r²SCAN predicts that tetragonal Ta$_{2}$ZnGa$_{2}$Al$_{3}$ (space group P-4m2, no. 115) has a shortest Ga–Al distance of 2.68 Å, a shortest Ta–Al distance of 2.68 Å and a shortest Zn–Ga distance of 2.68 Å.

r2SCAN+U gives orthorhombic RaMnF$_{5}$ (space group P2$_{1}$2$_{1}$2$_{1}$, no. 19) a shortest Mn–F distance of 1.84 Å and a shortest Ra–F distance of 2.71 Å.

r²SCAN gives ScPO4 (space group P6422) a shortest P–O distance of 1.53 Å and a shortest Sc–O distance of 1.96 Å.

r²SCAN gives Dy3O4Br (space group Cmcm) a shortest Dy–O distance of 2.17 Å and a shortest Dy–Br distance of 3.20 Å.

r²SCAN gives tetragonal Ba$_{2}$Ga$_{4}$AlGe$_{3}$ (space group P-4m2, no. 115) a shortest Ga–Ge distance of 2.61 Å, a shortest Ga–Al distance of 2.68 Å and a shortest Ba–Ga distance of 3.47 Å.

r²SCAN gives tetragonal IrZnIn$_{4}$ (space group I4/mcm, no. 140) a shortest Ir–Zn distance of 2.62 Å and a shortest Ir–In distance of 2.85 Å.

r²SCAN predicts that monoclinic Ca$_{3}$Ag$_{8}$ (space group C2/m, no. 12) has a d$_{NN}$(Ag–Ag) of 2.77 Å and a shortest Ca–Ag distance of 3.00 Å.

r²SCAN predicts that monoclinic Sc$_{5}$ZrN$_{4}$ (space group C2/m, no. 12) has a shortest Sc–N distance of 2.20 Å and a shortest Zr–N distance of 2.29 Å.

r²SCAN gives Mg2ZrPt5 (space group I4/mmm) a shortest Mg–Pt distance of 2.73 Å, a d$_{NN}$(Pt–Pt) of 2.85 Å and a shortest Zr–Pt distance of 2.85 Å.

r²SCAN gives Li2BrCl (space group P-4m2) a shortest Li–Cl distance of 2.39 Å and a shortest Li–Br distance of 2.51 Å.

r²SCAN predicts that tetragonal ScMgCu$_{4}$Al$_{2}$ (space group P4/mmm, no. 123) has a shortest Cu–Al distance of 2.64 Å, a shortest Mg–Cu distance of 2.64 Å and a shortest Sc–Cu distance of 2.66 Å.

r2SCAN+rVV10 gives monoclinic RbCuCl$_{3}$ (space group C2/c, no. 15) a shortest Cu–Cl distance of 2.29 Å and a shortest Rb–Cl distance of 3.35 Å.

r2SCAN+rVV10 predicts that cubic RbBaHgBi (space group F-43m, no. 216) has a shortest Ba–Bi distance of 3.66 Å, a shortest Ba–Hg distance of 3.66 Å and a shortest Rb–Hg distance of 3.66 Å.

r2SCAN+rVV10 gives monoclinic C$_{2}$H$_{4}$K$_{2}$N$_{2}$O$_{5}$ (space group P2$_{1}$/c, no. 14) a shortest O–H distance of 0.98 Å, a shortest C–H distance of 1.09 Å, a shortest C–O distance of 1.25 Å, a d$_{NN}$(N–N) of 1.29 Å, a shortest O–N distance of 1.29 Å and a shortest K–O distance of 2.67 Å.

r²SCAN predicts that monoclinic Ca$_{3}$Au$_{4}$Si$_{2}$ (space group C2/m, no. 12) has a shortest Au–Si distance of 2.42 Å, a shortest Ca–Si distance of 3.11 Å and a shortest Ca–Au distance of 3.12 Å.

r2SCAN+rVV10 predicts that La2MgS4 (space group Pnma) has a shortest Mg–S distance of 2.40 Å and a shortest La–S distance of 2.86 Å.